1. Li3Ag14HBr18 (space group P31m): r2SCAN+D4 density ρ 5.05 g/cm3
2. W2CoB2 (space group Immm): r²SCAN density ρ 14.65 g/cm3, atomisation energy per atom 7.03 eV/atom, N(E_F) 0.472 per eV per atom
3. Ta7Ga2 (space group I4/mmm): r²SCAN density ρ 14.76 g/cm3, signed distance to the hull of all other phases (positive above) 191 meV atom⁻¹, atomisation energy per atom 6.84 eV/atom, N(E_F) 0.95 per eV per atom
4. PbCu2O4 (space group I41/a): r2SCAN+U density ρ 8.67 g/cm3
5. ZrW2B3 (space group Cmcm): r²SCAN density ρ 12.19 g/cm3, signed distance to the hull of all other phases (positive above) 131 meV atom⁻¹, atomisation energy per atom 7.23 eV/atom, N(E_F) 0.30 per eV per atom
6. Ba4N2I (space group R-3m): r2SCAN+rVV10 density ρ 5.07 g/cm3, signed distance to the hull of all other phases (positive above) 9 meV atom⁻¹, atomisation energy per atom 3.86 eV/atom, N(E_F) 0.26 per eV per atom
7. germanium difluoride (space group P2_12_12_1): r²SCAN density ρ 3.75 g/cm3, signed distance to the hull of all other phases (positive above) 12 meV atom⁻¹, atomisation energy per atom 4.05 eV/atom; vs experimental value: density = 3.64 g/cm³ (orthorhombic, 298 K), cohesive energy = 4.19 eV per atom (heats of formation)
8. LiCaLu31O46 (space group P1): r²SCAN density ρ 9.21 g/cm3, signed distance to the hull of all other phases (positive above) 33 meV atom⁻¹, atomisation energy per atom 7.11 eV/atom
9. LiSc2Nb6O11 (space group P-3m1): r²SCAN density ρ 5.73 g/cm3, atomisation energy per atom 6.75 eV/atom, N(E_F) 0.204 per eV per atom
10. TlYW2O8 (space group C2/c): r2SCAN+rVV10 density ρ 8.31 g/cm3, signed distance to the hull of all other phases (positive above) -47 meV atom⁻¹, atomisation energy per atom 6.49 eV/atom
11. HfSe2I2 (space group C2/m): r2SCAN+rVV10 density ρ 6.07 g/cm3, signed distance to the hull of all other phases (positive above) 18 meV atom⁻¹, atomisation energy per atom 3.96 eV/atom
12. TaMo2Ga (space group P4/nmm): PBEsol density ρ 11.70 g/cm3, signed distance to the hull of all other phases (positive above) 146 meV atom⁻¹, N(E_F) 1.05 per eV per atom